First-principles data

Crystal & Space group & Case & Functional & Remark & Diffusion activation energy Q at 300 °C for net transport of entire formula units (not tracer diffusion) [eV] & log10 of the mass-transport (not tracer) diffusion coefficient of whole formula units in cm²/s at 100 °C & log10 of the mass-transport (not tracer) diffusion coefficient of whole formula units in cm²/s at 300 °C & log10 of the mass-transport (not tracer) diffusion coefficient of whole formula units in cm²/s at 400 °C & pre-exponential factor of the net-transport (non-tracer) diffusion coefficient of whole formula units [cm²/s] \\
\hline
cubic IrAl & Pm$\bar{3}$m, No. 221 & stoichiometric composition & PBEsol + transition-state theory with r2SCAN vibrations & the same calculation in r2SCAN missed its lab check on diffusion in compounds; pairs of vacancies form at almost no cost in this crystal; a lower path may exist & 3.34 & -47.7 & -32.0 & -27.6 & 0.002 \\